DFT results

Crystal  Symmetry  System  measured  Method  Remark  Result
Cs4F12Ti3  Immm, orthorhombic  -  -  r2SCAN+U  -  cell volume per atom 18 A^3/atom
tetragonal AgInS2  -  -  -  r2SCAN+rVV10  -  energy released on O2 uptake 3.98 eV per molecule; gravimetric O2 uptake in the first step 33.5 %
I3Zr  R32, rhombohedral  -  -  mBJ  -  theoretical TB-mBJ bandgap 0.91 eV
Cr2F5K  P4/mmm, tetragonal  -  -  r2SCAN+U+rVV10  -  ρ_calc 3.63 g/cc; E_hull (compound itself excluded from the hull) 44 meV/atom
CsMnO2  Pnma  -  -  HSE06  -  max. atomic moment 3.36 μ_B; saturation magnetization 0.61 T
H3Br4O2Cl  P1  -  -  optB86b-vdW  -  heat of formation -0.4 eV per atom
I2Mg  P-3m1, trigonal  -  formation enthalpy = -87.5 kcal/mol (298 K)  PBE  -  heat of formation -1.1 eV per atom
CuScSrTe3  Cmcm, orthorhombic  -  -  r2SCAN+rVV10  -  ρ_calc 5.83 g/cc; E_hull (compound itself excluded from the hull) -7 meV/atom; crystal binding energy relative to isolated atoms 4.27 eV per atom
AlReSi  I4mm, tetragonal  without spin polarization  -  r²SCAN  -  G 183 GPa; Young's modulus E 432 GPa
BN  F-43m  -  band gap = 6.1 eV (cubic, single crystal, indirect, absorption onset, reflectance and transmittance)  HSE06  -  theoretical energy gap 5.8 eV
Cs2FeLi2O4  C2/m, monoclinic  -  -  r²SCAN  -  heat of formation -1.7 eV per atom
BaCo4S4  Cmmm, orthorhombic  -  -  r²SCAN  the magnetic order is undecided  net magnetic moment μ 0.0 Bohr magnetons per atom